{"compound": "TiO2(001) (anatase, hydroxylated, terminal OH at 4.7 nm⁻²)", "system": "surface Ti atom (bonded to 6 O; 1.4 Å below the adsorbate-free surface's top heavy atom) beside the adsorbed product of the step O-H* + Ti(OEt)4 → O-Ti(OEt)3* + EtOH, coverage 0.78 per nm²", "method": "r2SCAN+rVV10", "remark": "the real surface's full reconstruction is left out; the product may have lower forms", "shortest bond length Ti-O [Å]": 1.79, "longest bond length Ti-O [Å]": 2.49}